## La2Rh3Si (R-3m)
r²SCAN results
intensity reflection coefficient at 450 nm: 50 %
intensity reflection coefficient at 550 nm: 52 %
intensity reflection coefficient at 633 nm: 54 %
intensity reflection coefficient at 650 nm: 54 %

## NaCuZn2Cl6 (C2/c, no. 15)
r²SCAN+rVV10 shifted to the HSE06 gap results
refractive index in the long-wavelength limit: 1.74
clamped-ion dielectric permittivity ε(∞): 3.02
index of refraction at 589 nm: 1.77
Δn (long-wavelength limit): 0.025
refractive-index anisotropy at 589 nm: 0.026
Vd: 37

## Na2PaHfTe4 (P2/m)
r²SCAN+rVV10 results
nearest-neighbour Hf–Te distance: 2.95 Å
nearest-neighbour Pa–Te distance: 3.08 Å
nearest-neighbour Na–Te distance: 3.10 Å

## Tl2PtF5 (Immm, no. 71)
HSE results
max. abs. magnetic moment per Pt atom (within atomic spheres): 0.46 μB